Calculated properties

We ran HSE06 (partly with r2SCAN force constants) + T-matrix and Boltzmann transport on substitutional As on the C site (AsC) in 4H-SiC (4H, hex. C site, net charge +1, 1E+20 defects/cc, excl. free-carrier scattering, orientation avg.) (remark: the same calculation in r2SCAN missed its lab check on dopants that give free carriers; the defect's scattering is probably a little low) and found that its lattice thermal conductivity at 300 K (with only the defect's force-constant change) is 349 W/(m K).